Within r2SCAN+rVV10, the reaction SiH3CH3(g) → SiH3* + CH3* (dissociative adsorption) at two bonded surface atoms (bare Si and bare Si) on otherwise H-saturated Si(110) (1.25 nm² surface cell) is found to have a transition-state interatomic distance of the Si–Si bond made in the reaction of 2.78 Å, a R(C-Si) in the transition-state geometry, new bond of 2.09 Å, a d(Si–C) at the TS (bond cleaved) of 2.14 Å and a lower bound on the TS imaginary frequency of 415 cm-1.